Computed values

[r2SCAN] VWRu₆ (No. 187): unit-cell edge length a = 5.446 Å, length of lattice vector c = 4.288 Å